Calculated properties

compound & symmetry & case & functional & remark & result \\
\hline
am-InGaZnO₄ & - & Zn atom (with a share of the trapped electrons; neighbours O at 1.99, 2.00 and 2.02 Å; nearest metal Ga at 2.44 Å; 1.86 Å from the defect) at an O vacancy with one H 3.4 Å away (charge -1; as H on metal; the missing O was bonded to 3 In and 1 Ga; the metals nearest to the vacant site are Ga at 1.5 Å, Zn at 1.9 Å, Ga at 2.2 Å, Zn at 3.2 Å and Ga at 3.3 Å) & DFT (r2SCAN) & not checked against measurements; a learned potential made the glass; metals trap two of the electrons, and in HSE06 such forms are almost never as stable as charge +1; without the cell's charged background, about 0.2 eV higher per unit of positive charge; with the core hole its sign may differ & initial-state Zn 1s core-level binding energy shift relative to the Zn average in the defect-free film 0.41 eV; defect-induced initial-state shift in the Zn 1s binding energy of the same atom 0.50 eV \\
amorphous gallium-zinc oxide (2:1 Ga:Zn) & - & O atom (bonded to 3 Ga; 3.63 Å from the defect) at interstitial H (charge -1; as H on metal; nearest metals Ga at 1.5 Å, Zn at 2.4 Å, Ga at 2.5 Å, Ga at 2.9 Å and Ga at 3.3 Å) & DFT (r2SCAN) & such values missed their lab check; a learned potential made the glass; usually not the lowest form at this charge & electric quadrupole coupling constant C_Q of the O-17 nucleus 5.10 MHz; EFG asymmetry parameter η 0.66 \\
the reaction CH3CH2I* → CH3CHI* + H* on Mo(110) precovered with 5.3 Br per nm² & - & 1.12 nm² cell & harmonic transition-state theory on optB88-vdW//rev-vdW-DF2 & the same calculation in rev-vdW-DF2 missed its lab check on clean surfaces' barriers; the layer rearranges into a higher form than its reference, and a lower one may exist; the path may rise further; any barrier to entering the layer is left out; only an estimate, as no saddle converged; further bonds break past the saddle & log₁₀ of the reaction probability per gas-surface collision at 300 °C, without blocking by the layer -13.3 \\
GaAl₃P₄ & P-43m, cubic & Au interstitial, ordered phase of the alloy, optimal growth conditions for incorporation, Au chemical potential 0 eV relative to its elemental reference & r²SCAN with HSE06 band edges & a lower state may be missing; not checked against measurements & defect formation energy ΔHD,q (q = +2, EF = EV) 1.44 eV; defect formation energy ΔHD,q (q = +1, EF = EV) 1.36 eV; defect formation energy ΔHD,q (q = 0, EF = EV) 2.99 eV; defect formation energy ΔHD,q (q = -1, EF = EV) 4.71 eV; midgap formation energy 2.51 eV \\
W(110) slab with a single Sc-for-W substitution at 4.4 Å depth & - & - & BEEF-vdW on rescaled rev-vdW-DF2 geometries & the same calculation in rev-vdW-DF2 missed its lab check on pure metals & ΔE_sub (Sc from Sc(s), W to W(s)) 0.08 eV \\
bixbyite In2O3 & Ia-3 & W on In's site next to interstitial O, in its lowest form at each charge & DFT (r2SCAN) & not checked against measurements & lowest principal value of the defect elastic dipole, q = +3, Fermi energy at the valence-band maximum (expansion positive) 5.0 eV; intermediate principal value of the elastic dipole tensor (positive = expansive) for charge state +3, Fermi level at the VBM 8.0 eV; maximum eigenvalue of the elastic dipole tensor Pij for q = +3 and EF = E_VBM (positive = expansive) 11.2 eV \\
GaN & P6₃mc, hexagonal & ordered substitutional alloy with In occupying 1/4 of the Ga sites, wurtzite-type, uncharged Ga₃InN₄ cell with P3m1 symmetry, In ordered into full (0001) monolayers, shear plane (10-10), shear direction [-12-10], stress-free in all other components & DFT (r2SCAN) & - & normal strain εn across the shear plane at γ = 1.4% 0.0 %; normal strain εn across the shear plane at γ = 3.5% 0.1 %; normal strain εn across the shear plane at γ = 7% 0.4 %; normal strain εn across the shear plane at γ = 10.5% 0.8 %; normal strain εn across the shear plane at γ = 14% 1.4 %; normal strain εn across the shear plane at γ = 17.5% 2.0 % \\
F at the Σ13 (431)[-111] symmetric tilt grain boundary in fcc Cu & - & one solute atom per 0.98 nm² & DFT (r2SCAN) & not checked against measurements & E(solute at its as-cleaved free-surface site) − E(solute on a substitutional site in bulk Cu) -2.72 eV \\